First-principles data

PdAu7Ag4 (space group P-1) by r2SCAN meta-GGA => DOS within ~0.4 eV of EF 0.261 states/eV per atom